| Formula | Symmetry | System | Method | Remark | Result |
|---|---|---|---|---|---|
| Al-substituting Ir at the [001] symmetric tilt Σ5 (310) grain boundary in CsCl-type IrAl | - | most stable site, 1 antisite per 0.85 nm² | r2SCAN | - | distance from the Ir antisite atom to the nearest Al atom 2.69 Å; minimum Ir-Ir interatomic distance measured from the antisite atom 2.72 Å; Ir antisite Bader charge -0.80 e; Hirshfeld magnetic moment of the Ir antisite 0.00 μB; Voronoi-partitioned volume per atom for the Ir antisite atom 16.0 Å3 |
| 2H-AlN | - | nearest-neighbor V(Al)–H(i) pair, charge 0, Cs symmetry, local vibrational mode: the highest of 3, mainly a stretch of N-H | RPBE at r2SCAN's lattice | the ground state's spin is unsure | harmonic frequency ω 3306 cm⁻¹ |
| fourth intermediate in the aqueous oxidation of the Si-Si bond of SiF3-SiH3 (a cluster model of silicon) by HO2⁻ | - | 3 further explicit waters, etchant at 1 mol/L, multistep oxidation; at this point: adduct | B3LYP-D4/C-PCM | - | d(Si–Si) for the bond to the leaving group 2.361 Å; interatomic distance between Si and O in the new bond 1.772 Å; entering group–reaction centre–leaving group bond angle 88 degrees |
| GaN | F-43m | As on N's site at the intrinsic stacking fault on (111), in the q = 0 charge state | r2SCAN | - | Bader charge on As at the site closest to the fault plane -1.02 e; nearest-neighbour distance of As at the site closest to the fault plane 2.252 Å; net atomic charge of As from Bader analysis, far from the fault -1.00 e; d_NN(As) far from the fault 2.248 Å; relaxation volume far from the fault 17.2 Å3 |
| Sn at the Mo(110)/TiN(111) coincidence interface with Ti-terminated TiN | - | substituting at the most open Mo lattice site, areal density one solute per 0.98 nm², 14:13 cell matching, rotation angle 0.8°, TiN in-plane strains of 0.2% and -2.7% | r2SCAN | not checked against measurements; an idealized interface, with no sites tried inside the TiN | segregation energy from substitutional solution in bulk molybdenum (negative when the solute is bound) -0.69 eV |
| vapor-phase conversion of AlH(CH3)2 and SiCl4 into AlH(CH3)Cl and SiCl3CH3 by exchange of ligands | - | - | transition-state theory with Eckart tunneling on CCSD(T)//ωB97X-D3(BJ) | not checked against measurements | log10 rate constant (cm3 molecule-1 s-1, 100 °C, high-P limit) -27.8; log10 rate constant (cm3 molecule-1 s-1, 200 °C, high-P limit) -25.2; log10 rate constant (cm3 molecule-1 s-1, 300 °C, high-P limit) -23.4; log10 rate constant (cm3 molecule-1 s-1, 400 °C, high-P limit) -22.1 |
| β-Si3N4(0001) surface with 6.0 NH2 groups and 6.0 NH groups per nm² | - | etch step (*N)ZrF3 + HF(g) → *NH + ZrF4(g) (HF breaking the last Zr-N back bond; once the site has reacted with 2 HF; Zr in place of the reacting Si atom; the site also has a dative bond to *NH2), 1.50 nm² slab model | r2SCAN+rVV10 | a lower adsorbed state, with the proton already passed, may exist | barrier ZPE correction (referenced to the adsorbed initial state) -0.01 eV; ZPE correction to E_ads (before reaction) 0.04 eV |
| gas-phase RhO2 fragmenting into RhO and atomic oxygen | - | - | ωB97M-V//ωB97X-D3(BJ) | not checked against measurements; unsure, as CCSD(T) disagrees | ΔE_diss(0 K) 3.73 eV |
| amorphous Si2N2O with 1.7 NH2, 3.4 OH and 3.4 NH per nm² | - | reaction O-H* + HfCl4 → O-HfCl3* + HCl at a full inhibitor layer of (dimethylamino)trimethylsilane (bound by SiMe3(NMe2) + H* → SiC3H9* + C2H7N; 2.5 per nm²), less one molecule per cell,, 1.18 nm² cell | HSE06-D3(BJ)//r2SCAN+rVV10 | not checked against measurements; its edge-sharing tetrahedra may be unusually reactive; one patch of a glass that a learned potential made; the slab has a lower form | ΔE_r for forming the adsorbed products from the non-interacting reactants -0.74 eV; E(separated products) − E(separated reactants) -0.54 eV |
| P4mm BaTiO3(001) slab between two SrO-terminated SrRuO3(001) electrodes held at the same potential | - | 17-cation-layer film, TiO2 termination, biaxial epitaxial strain of -1%, SrRuO3 (cubic perovskite) strained to the film lattice, abrupt monodomain model, polarization pointing from the first layer to the last | r2SCAN+rVV10 | not checked against measurements | local cation–anion polar displacement normal to the interface at cation plane 13 0.12 Å; local cation–anion polar displacement normal to the interface at cation plane 14 0.10 Å; local cation–anion polar displacement normal to the interface at cation plane 15 0.12 Å; local cation–anion polar displacement normal to the interface at cation plane 16 0.10 Å; local cation–anion polar displacement normal to the interface at cation plane 17 0.08 Å |
| Si-I | - | Y(Si) defect, lowest-energy configuration for each charge state | HSEsol | - | (0/−) charge transition level above the VBM 0.45 eV; pressure derivative of the (0/-1) level position above the valence-band maximum -5 meV/GPa; rate of change with pressure of E_C − E_T for the (0/-1) level -12 meV/GPa |
| hydroxylated α-Al2O3(0001) (15.3 bridging OH/nm²) | - | P atom (bonded to 5 F, and to O of the surface) of intact adsorbed PF5, adsorbed at an areal density of 0.73/nm² | PBEsol ΔSCF on r2SCAN+rVV10 geometries | its lab check passed, but had no case like this; at best metastable, as a reacted form is lower; a bond of the surface opens | P 2p3/2 XPS peak position on a binding-energy scale zeroed at the adsorbate-free surface's vacuum level and calibrated with one measured line 140.30 eV |
| the gas-phase ion-pair formation e⁻ + P(SiH3) → P⁻ + SiH3⁺ + e⁻ | - | - | r2SCAN-D4//ωB97X-D3(BJ) | not checked against measurements | 0 K thermochemical limit for the reaction 10.19 eV |
| gas-phase dissociative ionization e⁻ + AlCp → Al⁺ + Cp + 2 e⁻ | - | - | PBE0-D3(BJ)//ωB97X-D3(BJ) | not checked against measurements | 0 K thermochemical limit for the reaction 10.06 eV |
| an isolated pair of neutral W atoms | - | lowest electronic state found, spin-unrestricted | scalar-relativistic r2SCAN | - | ⟨S^2⟩ at 1.6 Å separation 0.15; ⟨S^2⟩ at 1.8 Å separation 0.00; ⟨S^2⟩ at 2 Å separation 1.58 |
| amorphous indium gallium zinc oxide (In:Ga:Zn = 5:1:3 in atomic ratio) with interstitial hydrogen | - | mean across sites | HSE06 (relaxed in HSE06) | a learned potential made the glass; probably too shallow; leaves out levels buried in the valence band, so may be too shallow | filled Kohn-Sham level of H relative to the conduction band minimum, charge -1 -1.67 eV |